Simulation summary

B3LYP-D4/C-PCM with 12 explicit outer waters gives aqueous [Ir(C3H4N2)(H2O)5]³⁺ (octahedral, singlet, ligand bound by 1 ring N, protonated at ring N; ligand, in any protonation state: imidazole) (remark: a structure keeps a stray imaginary mode) a mean coordination bond length ⟨Ir–N(ring)⟩ of 2.014 Å, an average Ir–O distance to the coordinated water molecules of 2.078 Å, a no. of H-bonds donated to outer H₂O of 10 and a number of solute–outer water hydrogen bonds with the solute as acceptor of 2.